Calculated properties

With r2SCAN meta-GGA, we obtain for Mo<sub>Sn</sub> in Ti<sub>3</sub>Sn (Pm-3m) (substituted fraction x = 1/8) a substitution energy E<sub>sub</sub> of 1.20 eV.
With SevenNet-0 (machine-learned potential), we obtain for MgScNi(110) surface (P4/mmm) (9.0 Å slab) a surface energy per unit area of 0.98 J/m2.
With optB88-vdW, we obtain for CuAgBiF<sub>8</sub> (Cm) (remark: doubtful: it includes the strain energy of another functional's geometry) an enthalpy of mixing ΔH<sub>mix</sub> from the C2/m end members Ag<sub>2</sub>BiF<sub>8</sub> and Cu<sub>2</sub>BiF<sub>8</sub> of 7.698 meV atom⁻¹.
Calculations on S substituting for O (3-fold site) in SrCuO2 (Cmcm) (1 in 16) with BLYP (remark: doubtful: it includes the strain energy of another functional's geometry) yield a substitution energy E<sub>sub</sub> of 2.48 eV.
Calculations on Ge<sub>N</sub> in zinc carbodiimide (ZnCN<sub>2</sub>) (C2) (substituted fraction x = 1/16) with PET-OMat-S (machine-learned potential) yield a substitution energy E<sub>sub</sub> of 3.74 eV.
With TM, we obtain for In<sub>2</sub>GaTe<sub>3</sub>(110) surface (I4/mmm) (12.1 Å slab) a vacuum work function of 4.43 eV.
Calculations on neutral v<sub>Mo</sub> in MoVSe<sub>4</sub> (P-6m2) (24 atoms per supercell) with rVV10 yield an average outward displacement of the defect's nearest neighbors of -0.027 angstrom and a maximum host-atom displacement of 0.030 angstrom.
With HSE06 hybrid DFT, we obtain for a neutral Pd vacancy in CaYRhPd (F-43m) (32-atom cell, from the pure elements) (remark: doubtful: it includes the strain energy of another functional's geometry) a defect formation enthalpy ΔH<sub>f</sub> of 1.61 eV.
Calculations on V<sub>3</sub>Mo(010) surface (Cmcm) (4.2 Å slab) with r²SCAN+SOC yield a density of states within about 0.2 eV of the Fermi energy of 1.528 states/eV per atom.
With r2SCAN meta-GGA, we obtain for Ti<sub>3</sub>Zn<sub>2</sub>Ga(110) surface (P4/mmm) (4.0 Å slab) a vacuum work function of 3.81 eV.
With SevenNet-l3i5 (machine-learned potential), we obtain for CoGaGe (P4/nmm) a cell volume per atom of 14.6 A^3/atom.
With PBEsol+DMFT, we obtain for CoNi<sub>2</sub>CuAl<sub>4</sub> (P4mm) a largest local d moment surviving at long times in the paramagnet of 0.277 μ_B and a max. instantaneous d moment of 1.327 μ_B.